Computed values

Formula; Method; Remark; Result
Sn(101) on top of ScAl3C3(0001); r2SCAN+rVV10; this method failed a lab check: work of separation; separation work 1.75 J/m²
LaSb(100) on top of HgCdTe2(001) [zincblende (100)]; r2SCAN+rVV10; this method failed a lab check: work of separation; separation work 0.76 J/m²
Fm-3m NdTe(100) on R-3m PtCoO2(11-20); r2SCAN+rVV10; -; "separation work 2.56 J/m²; minimum distance across the interface d_min 2.27 angstrom; Φ(film) − Φ(substrate) -1.60 eV"
LaCu2(10-10) on top of Mo2N(100); r2SCAN+rVV10; -; "separation work 3.50 J/m²; minimum distance across the interface d_min 1.92 angstrom; Φ(film) − Φ(substrate) 0.07 eV"
HoMg(100) on top of ZrTe3(001); r2SCAN+rVV10; -; "separation work 2.57 J/m²; minimum distance across the interface d_min 2.86 angstrom; Φ(film) − Φ(substrate) -1.90 eV"
TiH2(101) on top of Ac(110); r2SCAN+rVV10; -; "separation work 1.40 J/m²; minimum distance across the interface d_min 2.49 angstrom; Φ(film) − Φ(substrate) 1.39 eV"
Cr(110) on PbF2(111) (fluorite structure); r2SCAN+rVV10; this method failed a lab check: a work of adhesion's change between two substrates; "ideal work of separation (W_sep) 1.26 J/m²; adhesion energy Wad (capped at twice the metal's surface energy) 1.26 J/m²; θc 127 °"
Ba(110)–NbC(001) interface; r2SCAN+rVV10; -; "ideal work of separation (W_sep) 1.32 J/m²; adhesion energy Wad (capped at twice the metal's surface energy) 0.80 J/m²; θc 0 °; interface distance d_int 2.72 angstrom"
ScB2(10-11) on top of SiGe(110); r2SCAN+rVV10; this method failed a lab check: work of separation; separation work 2.37 J/m²
P63mc CdS(10-10) on R-3 CrGeTe3(0001); r2SCAN+rVV10; -; "separation work 0.35 J/m²; minimum distance across the interface d_min 3.23 angstrom; dipole potential step across the interface 0.78 eV"
P63/mmc CrSb(10-10) on P63mc BeO(10-10); r2SCAN+rVV10; this method failed a lab check: work of separation; separation work 0.40 J/m²
FeCo(110) on top of CaF2(110); r2SCAN+rVV10; this method failed a lab check: work of separation; separation work 0.88 J/m²